Computed values

rutile GeO2 (P42/mnm) with Ta on 2.08% of the Ge sites (7.5×10²⁰ cm⁻³), periodic array of neutral dopants, at the undoped r2SCAN lattice, no spin-orbit coupling; LAK on r²SCAN geometries (remark: the same calculation in HSE06 missed its lab check; dopant states pin the Fermi level, so the carrier count is an estimate); calculated dopant-induced band-gap change ΔEg between host-derived band edges 0.098 eV
Ge (Fd-3m) doped with 0.781 at.% substitutional Pb (3.4×10²⁰ cm⁻³), periodic array of neutral dopants, at the undoped r2SCAN lattice, no spin-orbit coupling, conduction band edge taken at L; DFT (r2SCAN) (remark: the same calculation in HSE06 missed its lab check; other states lie between the host-like edges; the band edge that is followed isn't the host's outermost in this method); calculated dopant-induced band-gap change ΔEg between host-derived band edges -0.021 eV
Sb-doped 2H-WSe2 (P63/mmc, 6.25% of Se sites substituted, 2.0×10²¹ cm⁻³), bulk layered crystal, periodic array of neutral dopants, at the undoped r2SCAN+rVV10 lattice, no spin-orbit coupling; LAK on r²SCAN+rVV10 geometries (remark: the same calculation in HSE06 missed its lab check); calculated dopant-induced band-gap change ΔEg between host-derived band edges -0.100 eV
anatase TiO2 (I41/amd) with Si on 6.25% of the Ti sites (1.8×10²¹ cm⁻³), periodic array of neutral dopants, at the undoped r2SCAN lattice, no spin-orbit coupling; LAK on r²SCAN geometries (remark: the same calculation in HSE06 missed its lab check; other states lie between the host-like edges); calculated dopant-induced band-gap change ΔEg between host-derived band edges 0.003 eV
Ga-doped wurtzite CdS (P6₃mc) with Ga on 2.78% of the Cd sites (5.5×10²⁰ cm⁻³), periodic array of neutral dopants, at the undoped r2SCAN+rVV10 lattice, no spin-orbit coupling; LAK on r²SCAN geometries (remark: the same calculation in HSE06 missed its lab check); calculated dopant-induced band-gap change ΔEg between host-derived band edges -0.068 eV
β polymorph of Ga2O3 (C2/m) with 6.3×10²⁰ yttrium atoms per cm³ in place of 1.67% of its gallium atoms, periodic array of neutral dopants, site beside 6 O, at the undoped r2SCAN lattice, no spin-orbit coupling; LAK on r²SCAN geometries (remark: the same calculation in HSE06 missed its lab check); calculated dopant-induced band-gap change ΔEg between host-derived band edges 0.070 eV
1.4×10²¹ cm⁻³ Mg-doped InAlP2 (P-4m2 host, In-site dopant fraction 12.5%), ordered alloy, periodic array of neutral dopants, at the undoped r2SCAN lattice, no spin-orbit coupling; DFT (r2SCAN) (remark: the same calculation in HSE06 missed its lab check); calculated dopant-induced band-gap change ΔEg between host-derived band edges 0.051 eV
InN (P63mc) with C on 1.39% of the In sites (4.5×10²⁰ cm⁻³), periodic array of neutral dopants, at the undoped r2SCAN lattice, site symmetry m, no spin-orbit coupling; TASK on r²SCAN geometries (remark: the same calculation in HSE06 missed its lab check); calculated dopant-induced band-gap change ΔEg between host-derived band edges -0.012 eV
F-43m AlP host with germanium incorporated at 3.12% of the aluminum lattice positions (7.6×10²⁰ cm⁻³), periodic array of neutral dopants, at the undoped r2SCAN lattice, no spin-orbit coupling; DFT (r2SCAN) (remark: the same calculation in HSE06 missed its lab check; its carriers are neither clearly free nor bound); calculated dopant-induced band-gap change ΔEg between host-derived band edges -0.008 eV
2H-stacked MoTe2 (P63/mmc) in which tantalum substitutes for 2% of the molybdenum atoms (impurity density 2.6×10²⁰ cm⁻³), bulk layered crystal, periodic array of neutral dopants, at the undoped r2SCAN+rVV10 lattice, no spin-orbit coupling; LAK on r²SCAN+rVV10 geometries (remark: the same calculation in HSE06 missed its lab check); calculated dopant-induced band-gap change ΔEg between host-derived band edges -0.017 eV
Cl_S-doped wurtzite CdS (P63mc, 6.25% of S sites, 1.2×10²¹ cm⁻³), periodic array of neutral dopants, at the undoped r2SCAN+rVV10 lattice, no spin-orbit coupling; TASK on r²SCAN geometries (remark: the same calculation in HSE06 missed its lab check); calculated dopant-induced band-gap change ΔEg between host-derived band edges -0.157 eV
F-43m AlAs host with cadmium incorporated at 3.12% of the aluminum lattice positions (6.8×10²⁰ cm⁻³), periodic array of neutral dopants, at the undoped r2SCAN lattice, no spin-orbit coupling; LAK on r²SCAN geometries (remark: the same calculation in HSE06 missed its lab check); calculated dopant-induced band-gap change ΔEg between host-derived band edges -0.111 eV
Ge (Fd-3m) with Cd on 1.56% of the Ge sites (6.8×10²⁰ cm⁻³), periodic array of neutral dopants, at the undoped r2SCAN lattice, no spin-orbit coupling, conduction band edge taken at L; TASK on r²SCAN geometries (remark: the same calculation in HSE06 missed its lab check; the band edge that is followed isn't the host's outermost in this method); calculated dopant-induced band-gap change ΔEg between host-derived band edges -0.221 eV
F-43m SiGe host with zinc incorporated at 1.56% of the germanium lattice positions (3.7×10²⁰ cm⁻³), ordered alloy, periodic array of neutral dopants, at the undoped r2SCAN lattice, no spin-orbit coupling; TASK on r²SCAN geometries (remark: the same calculation in HSE06 missed its lab check); calculated dopant-induced band-gap change ΔEg between host-derived band edges -0.146 eV
chlorine-doped anatase TiO2 (I41/amd), 1.56% O-site substitution, 9.1×10²⁰ cm⁻³, periodic array of neutral dopants, at the undoped r2SCAN lattice, site symmetry m, no spin-orbit coupling; LAK on r²SCAN geometries (remark: the same calculation in HSE06 missed its lab check; another form is close in energy, and other methods may prefer it); calculated dopant-induced band-gap change ΔEg between host-derived band edges 0.101 eV
α-Ga2O3 (R-3c) with Mo on 1.56% of the Ga sites (6.5×10²⁰ cm⁻³), periodic array of neutral dopants, at the undoped r2SCAN lattice, no spin-orbit coupling; LAK on r²SCAN geometries (remark: not checked against measurements; other states lie between the host-like edges); calculated dopant-induced band-gap change ΔEg between host-derived band edges 0.067 eV
F-43m GaSb host with silicon incorporated at 3.12% of the antimony lattice positions (5.5×10²⁰ cm⁻³), periodic array of neutral dopants, at the undoped r2SCAN+rVV10 lattice, no spin-orbit coupling; TASK on r²SCAN geometries (remark: the same calculation in HSE06 missed its lab check); calculated dopant-induced band-gap change ΔEg between host-derived band edges 0.012 eV
InN (P63mc) with Si on 6.25% of the In sites (2.0×10²¹ cm⁻³), periodic array of neutral dopants, at the undoped r2SCAN lattice, no spin-orbit coupling; HSE06 on r²SCAN geometries (remark: this method missed its lab check); calculated dopant-induced band-gap change ΔEg between host-derived band edges -0.228 eV
2H-WS2 (P63/mmc) with Cl on 6.25% of the S sites (2.3×10²¹ cm⁻³), bulk layered crystal, periodic array of neutral dopants, at the undoped r2SCAN+rVV10 lattice, site symmetry 3m, no spin-orbit coupling; r²SCAN on r²SCAN+rVV10 geometries (remark: the same calculation in HSE06 missed its lab check; another form is close in energy, and other methods may prefer it); calculated dopant-induced band-gap change ΔEg between host-derived band edges -0.147 eV
MgZnO2(Pmc21):In_Mg 6.25%, 1.3×10²¹ cm⁻³, ordered alloy, periodic array of neutral dopants, at the undoped r2SCAN lattice, no spin-orbit coupling; HSE06 on r²SCAN geometries (remark: this method missed its lab check); calculated dopant-induced band-gap change ΔEg between host-derived band edges -0.395 eV
4H-SiC (P63mc) with Tl on 2.78% of the C sites (1.3×10²¹ cm⁻³), periodic array of neutral dopants, site beside 4 Si (hexagonal), at the undoped r2SCAN lattice, site symmetry 3m, no spin-orbit coupling; HSE06 on r²SCAN geometries (remark: not checked against measurements; another form is close in energy, and other methods may prefer it); calculated dopant-induced band-gap change ΔEg between host-derived band edges 0.202 eV
1.4×10²¹ cm⁻³ Be-doped GaAlAs2 (P-4m2 host, Al-site dopant fraction 12.5%), ordered alloy, periodic array of neutral dopants, at the undoped r2SCAN lattice, no spin-orbit coupling; DFT (r2SCAN) (remark: the same calculation in HSE06 missed its lab check); calculated dopant-induced band-gap change ΔEg between host-derived band edges -0.059 eV
Ge-doped cubic SrTiO3 (Pm-3m) with 6.25% of the Ti sites substituted (1.0×10²¹ cm⁻³), periodic array of neutral dopants, at the undoped r2SCAN lattice, no spin-orbit coupling; LAK on r²SCAN geometries (remark: the same calculation in HSE06 missed its lab check); calculated dopant-induced band-gap change ΔEg between host-derived band edges 0.027 eV
Cl-doped cubic SrTiO3 (Pm-3m) with 2.08% of the O sites substituted (1.0×10²¹ cm⁻³), periodic array of neutral dopants, at the undoped r2SCAN lattice, no spin-orbit coupling; HSE06 on r²SCAN geometries (remark: this method missed its lab check; forms that distort the whole host were lower); calculated dopant-induced band-gap change ΔEg between host-derived band edges 0.078 eV
R3m-structured InGaZnO4 with 7.7×10²⁰ W atoms per cubic centimeter in place of 6.25% of its Zn atoms, crystal with Ga and Zn in separate layers, periodic array of neutral dopants, at the undoped r2SCAN lattice, site symmetry 3m, no spin-orbit coupling; LAK on r²SCAN geometries (remark: the same calculation in HSE06 missed its lab check); calculated dopant-induced band-gap change ΔEg between host-derived band edges 0.046 eV
GaAlAs2 (P-4m2) with a substitutional Mg concentration of 6.8×10²⁰/cm³ (6.25% of Al lattice sites), ordered alloy, periodic array of neutral dopants, at the undoped r2SCAN lattice, no spin-orbit coupling; DFT (r2SCAN) (remark: the same calculation in HSE06 missed its lab check); calculated dopant-induced band-gap change ΔEg between host-derived band edges -0.028 eV
MgZnO2(Pmc21):H_O 6.25%, 2.6×10²¹ cm⁻³, ordered alloy, periodic array of neutral dopants, site beside 2 Mg and 2 Zn, at the undoped r2SCAN lattice, site symmetry m, no spin-orbit coupling; LAK on r²SCAN geometries (remark: the same calculation in HSE06 missed its lab check; another form is close in energy, and other methods may prefer it); calculated dopant-induced band-gap change ΔEg between host-derived band edges 0.525 eV
Zn2SnO4 (P4122) with 6.25% of the Sn atoms replaced by Mo (7.7×10²⁰ cm⁻³), periodic array of neutral dopants, at the undoped r2SCAN lattice, no spin-orbit coupling; TASK on r²SCAN geometries (remark: not checked against measurements; other states lie between the host-like edges); calculated dopant-induced band-gap change ΔEg between host-derived band edges 0.088 eV
heavily doped InGaZnO4 (R3m) in which 1.4×10²¹ rhenium atoms per cm³ replace 11.1% of the indium atoms, crystal with Ga and Zn in separate layers, periodic array of neutral dopants, at the undoped r2SCAN lattice, no spin-orbit coupling; LAK on r²SCAN geometries (remark: the same calculation in HSE06 missed its lab check); calculated dopant-induced band-gap change ΔEg between host-derived band edges 0.028 eV
F-43m AlAs host with carbon incorporated at 1.56% of the arsenic lattice positions (3.4×10²⁰ cm⁻³), periodic array of neutral dopants, at the undoped r2SCAN lattice, no spin-orbit coupling; DFT (r2SCAN) (remark: the same calculation in HSE06 missed its lab check); calculated dopant-induced band-gap change ΔEg between host-derived band edges -0.015 eV
In2O3 (Ia-3) with Y on 1.56% of the In sites (4.8×10²⁰ cm⁻³), periodic array of neutral dopants, site beside 6 O, at the undoped r2SCAN lattice, site symmetry 2, no spin-orbit coupling; LAK on r²SCAN geometries (remark: the same calculation in HSE06 missed its lab check; another form is close in energy, and other methods may prefer it); calculated dopant-induced band-gap change ΔEg between host-derived band edges 0.055 eV
F-43m InSb host with tin incorporated at 3.12% of the indium lattice positions (4.5×10²⁰ cm⁻³), periodic array of neutral dopants, at the undoped r2SCAN+rVV10 lattice, no spin-orbit coupling; LAK on r²SCAN geometries (remark: the same calculation in HSE06 missed its lab check); calculated dopant-induced band-gap change ΔEg between host-derived band edges -0.078 eV